[DFT (PBE)] V2AsP [Amm2] (remark: doubtful: it includes the strain energy of another functional's geometry): alloy formation enthalpy from the P63/mmc parent compounds VP and VAs = 8.067 meV atom⁻¹